compound, symmetry, case, method, result
W2SeTe3, P-3m1, "P_Se defect, 1 in 8", r²SCAN+rVV10, cell length a 3.479 Å; c-axis length 27.80 Å; mean dopant-site bond length (CN = 3) 2.411 Å; relative variation of the volume per atom -0.260 %
Ba6O5F, C2/m, "N substituting for O (site 3 of 3), 1 in 15", r²SCAN, cell length a 6.806 Å; lattice constant b 11.79 Å; c-axis length 6.804 Å; mean dopant-site bond length (CN = 6) 2.743 Å; relative variation of the volume per atom 0.977 %
Nb2Zr3Ge3, P63/mcm, -, r²SCAN, cell length a 7.943 Å; c-axis length 5.448 Å
MgCdZn2S4, P3m1, "P substituting for S (next to 3 Cd and 1 Zn), 25% P", r²SCAN, cell length a 3.869 Å; c-axis length 13.32 Å; mean dopant-site bond length (CN = 4) 2.492 Å; relative variation of the volume per atom -0.637 %